| Formula | Case | Functional | Remark | Result |
|---|---|---|---|---|
| 2×1-reconstructed Si(001) with rebonded SB steps, otherwise H-terminated | reaction GeH3Cl(g) → GeH3* + Cl* (dissociative adsorption) at two neighbouring rebonded atoms at a step's foot (bare Si and bare Si), periodic surface cell, 4.73 nm² | transition-state theory on RPBE//r2SCAN+rVV10 | r2SCAN+rVV10 missed its lab check on barriers; a lower path may exist | common logarithm of the barrier-crossing frequency per free site, in s⁻¹, from the gas at 1 Torr and 400 °C 0.2; common logarithm of the barrier-crossing frequency per free site, in s⁻¹, from the gas at 1 Torr and 600 °C 0.7; common logarithm of the barrier-crossing frequency per free site, in s⁻¹, from the gas at 1 Torr and 800 °C 1.0; common logarithm of the barrier-crossing frequency per free site, in s⁻¹, from the gas at 1 Torr and 1000 °C 1.3 |
| hydroxylated monoclinic HfO2(-111), with 2.3 terminal OH and 2.3 bridging OH per nm² | reaction O-Si(OEt)3* + H2O → O-Si(OH)(OEt)2* + EtOH (co-reactant's ligand exchange; following O-H* + Si(OEt)4 → O-Si(OEt)3* + EtOH; the grafted Si is bonded to two O of the surface), 1.31 nm² cell | transition-state theory on rev-vdW-DF2//r2SCAN+rVV10 | r2SCAN+rVV10 missed its lab check on barriers; a higher saddle may lie on the way; the barrier may be largely the molecule's release from another site | common logarithm of the barrier-crossing frequency per free site, in s⁻¹, from the gas at 1 Torr and 300 °C -2.1; common logarithm of the barrier-crossing frequency per free site, in s⁻¹, from the gas at 1 Torr and 400 °C -1.5; log10 of the surface reaction rate constant in s⁻¹, starting from the adsorbed state, at 100 °C -8.3; log10 of the surface reaction rate constant in s⁻¹, starting from the adsorbed state, at 200 °C -3.8; log10 of the surface reaction rate constant in s⁻¹, starting from the adsorbed state, at 300 °C -0.9; log10 of the surface reaction rate constant in s⁻¹, starting from the adsorbed state, at 400 °C 1.2 |
| hydroxylated anatase TiO2(001), OH_t density = 4.7 nm⁻² (t = terminal) | reaction O-H* + Si2Cl6 → O-Si(SiCl3)Cl2* + HCl (first ligand exchange; SiCl3 = trichlorosilyl), periodic surface cell, 1.28 nm² | transition-state theory on r2SCAN+rVV10 | this method missed its lab check on barriers; other bonds change too; the saddle may be that of another motion | common logarithm of the barrier-crossing frequency per free site, in s⁻¹, from the gas at 1 Torr and 100 °C 0.6; common logarithm of the barrier-crossing frequency per free site, in s⁻¹, from the gas at 1 Torr and 200 °C 0.4; common logarithm of the barrier-crossing frequency per free site, in s⁻¹, from the gas at 1 Torr and 300 °C 0.3; common logarithm of the barrier-crossing frequency per free site, in s⁻¹, from the gas at 1 Torr and 400 °C 0.2; decadic logarithm of the kinetic constant in 1/s for an intermediate crossing the barrier at 100 °C 5.7; decadic logarithm of the kinetic constant in 1/s for an intermediate crossing the barrier at 200 °C 7.3 |
| hydroxylated β-Ga2O3(010), with 5.8 terminal OH and 5.8 bridging OH per nm² | reaction OH* + MeOH → OMe* + H2O (surface group's replacement), 1.37 nm² cell | transition-state theory on HSE06-D3(BJ)//r2SCAN+rVV10 | not checked against measurements; the barrier may be largely the molecule's release from another site; the products lie above the transition state | common logarithm of the barrier-crossing frequency per free site, in s⁻¹, from the gas at 1 Torr and 100 °C 4.1; common logarithm of the barrier-crossing frequency per free site, in s⁻¹, from the gas at 1 Torr and 200 °C 3.4; common logarithm of the barrier-crossing frequency per free site, in s⁻¹, from the gas at 1 Torr and 300 °C 3.0; common logarithm of the barrier-crossing frequency per free site, in s⁻¹, from the gas at 1 Torr and 400 °C 2.7; log10 of the surface reaction rate constant in s⁻¹, starting from the adsorbed state, at 100 °C 5.0; log10 of the surface reaction rate constant in s⁻¹, starting from the adsorbed state, at 200 °C 6.7 |
| OH-terminated α-cristobalite SiO2(101) with 4.9 OH nm⁻² as single silanols | reaction Si-O-H* + GaMe3 → Si-O-GaMe2* + CH4 (next cycle's ligand exchange; following O-H* + SiCl4 → O-SiCl3* + HCl and then O-SiCl3* + H2O → O-SiCl2(OH)* + HCl and then O-SiCl2(OH)* + H2O → O-SiCl(OH)2* + HCl and then O-SiCl(OH)2* + H2O → O-Si(OH)3* + HCl; the grafted Si is bonded to one O of the surface), slab area 1.63 nm² per cell | transition-state theory on rev-vdW-DF2//r2SCAN+rVV10 | r2SCAN+rVV10 missed its lab check on barriers | common logarithm of the reaction rate in s⁻¹ per open site under 1 Torr of reactant gas at 100 °C 0.9; common logarithm of the reaction rate in s⁻¹ per open site under 1 Torr of reactant gas at 200 °C 0.8; common logarithm of the reaction rate in s⁻¹ per open site under 1 Torr of reactant gas at 300 °C 0.8; common logarithm of the reaction rate in s⁻¹ per open site under 1 Torr of reactant gas at 400 °C 0.8; base-10 logarithm of the forward reaction rate constant (s⁻¹) from the adsorbed complex at 100 °C 4.9; base-10 logarithm of the forward reaction rate constant (s⁻¹) from the adsorbed complex at 200 °C 6.6 |
| adsorbate-free GaAs(110) | etch step SOCl2(g) → Cl (on 1 Ga) + SOCl (on 1 As) (SOCl2 breaking its S-Cl bond), supercell cross-section 1.35 nm² | transition-state theory on r2SCAN+rVV10 | not checked against measurements; a lower path may exist | log10 of the elementary-step rate per free surface site in s⁻¹ from the gas at p = 1 Torr and T = 600 °C 3.7; log10 k (k in s⁻¹, reaction from the adsorbed state, 25 °C) 10.7; log10 k (k in s⁻¹, reaction from the adsorbed state, 250 °C) 11.5; log10 k (k in s⁻¹, reaction from the adsorbed state, 600 °C) 11.8 |
| a-InGaZnO4 with 6.9 OH/nm² | reaction O-H* + Si2Cl6 → O-Si(SiCl3)Cl2* + HCl (first ligand exchange; SiCl3 = trichlorosilyl), periodic surface cell, 1.16 nm² | transition-state theory on HSE06-D3(BJ)//r2SCAN+rVV10 | r2SCAN+rVV10 missed its lab check on barriers; a barrierless path may exist; a higher saddle may lie on the way; a lower path may exist; one patch of a glass that a learned potential made | common logarithm of the barrier-crossing frequency per free site, in s⁻¹, from the gas at 1 Torr and 400 °C 4.0 |
| H-terminated Si0.5Ge0.5(100)-(2×1) with one H per dimer atom | etch step (*Ge)2(*GeH)SiH + HCl(g) → (*Ge)(*GeH)SiHCl + *GeH (HCl breaking the Si-Ge back bond), at the silicon atom that originally has one 1.49 Å Si-H bond and 2.38, 2.39 and 2.45 Å Si-Ge bonds, losing the 2.38 Å bond, 1.22 nm² per cell | transition-state theory on r2SCAN+rVV10 | this method missed its lab check on barriers; a lower path may exist; one random arrangement of the alloy | log10 of the elementary-step rate per free surface site in s⁻¹ from the gas at p = 1 Torr and T = 25 °C -16.4; log10 of the elementary-step rate per free surface site in s⁻¹ from the gas at p = 1 Torr and T = 250 °C -7.9; log10 of the elementary-step rate per free surface site in s⁻¹ from the gas at p = 1 Torr and T = 600 °C -3.3; log10 k (k in s⁻¹, reaction from the adsorbed state, 25 °C) -10.3; log10 k (k in s⁻¹, reaction from the adsorbed state, 250 °C) -0.7 |